{"compound": "AlB2-type HfB₂", "space_group": "P6/mmm, No. 191", "system": "neutral missing Hf atom, +1.6% biaxial (0001) strain, 24-atom supercell, Hf-rich conditions", "method": "DFT (PBE)", "remark": "doubtful: it includes the strain energy of another functional's geometry", "formation energy [eV]": 5.32}
{"compound": "sinoite (Si₂N₂O)", "system": "neutral missing Si atom, 30-atom host supercell, chemical potentials taken from the elemental phases", "method": "DFT (PBE)", "formation energy [eV]": 12.57}
{"compound": "In₃P₂Sb", "space_group": "P3m1, No. 156", "system": "neutral P interstitial, +2% biaxial strain in the (0001) plane (cubic {111}), 24-atom supercell, referenced to the pure elements", "method": "DFT (r2SCAN)", "remark": "doubtful: it includes the strain energy of another functional's geometry", "formation energy [eV]": 2.60}
{"compound": "RuIr", "space_group": "P4/mmm, No. 123", "system": "neutral Ir on the Ru site, Ir-rich limit, 32-atom supercell", "method": "DFT (PBEsol)", "formation energy [eV]": -0.10}
{"compound": "pyrite-type PtSb₂", "space_group": "Pa-3, No. 205", "system": "neutral Sb on the Pt site, Sb-rich limit, 48-atom supercell", "method": "r2SCAN+D3(BJ)", "remark": "doubtful: it includes the strain energy of another functional's geometry", "formation energy [eV]": 1.10}
{"compound": "TaNbWSe₄S₂", "system": "neutral missing S atom (next to 2 Ta and 1 W) in a sheet, 27-atom host supercell, chemical potentials taken from the elemental phases", "method": "DFT (PBEsol)", "formation energy [eV]": 3.24}
{"compound": "In₂AlGaAs₃Sb", "space_group": "Pm, No. 6", "system": "neutral As on the In site (next to 2 As and 2 Sb), 32-atom host supercell, chemical potentials taken from the elemental phases", "method": "DFT (PBEsol)", "formation energy [eV]": 1.12}
{"compound": "GeSb₂Se₄", "space_group": "R3m, No. 160", "system": "neutral missing Sb atom (site 2 of 2), 28-atom host supercell, chemical potentials taken from the elemental phases", "method": "DFT (LDA)", "remark": "doubtful: it includes the strain energy of another functional's geometry", "formation energy [eV]": 1.35}